DFT results

Crystal  Method  Remark  Result
melt-quenched amorphous Ga26Ge12Se62  r2SCAN+rVV10  a learned potential made the glass  vibrational specific heat (harmonic, T = 500 K) 0.322 J g⁻¹ K⁻¹; vibrational specific heat (harmonic, T = 600 K) 0.324 J g⁻¹ K⁻¹
melt-quenched amorphous 79ZrO2–21HfO2 (mol%)  r2SCAN+rVV10  a learned potential made the glass  vibrational specific heat (harmonic, T = 100 K) 0.156 J g⁻¹ K⁻¹; vibrational specific heat (harmonic, T = 150 K) 0.244 J g⁻¹ K⁻¹; vibrational specific heat (harmonic, T = 200 K) 0.313 J g⁻¹ K⁻¹; vibrational specific heat (harmonic, T = 250 K) 0.364 J g⁻¹ K⁻¹; vibrational specific heat (harmonic, T = 300 K) 0.401 J g⁻¹ K⁻¹; vibrational specific heat (harmonic, T = 400 K) 0.447 J g⁻¹ K⁻¹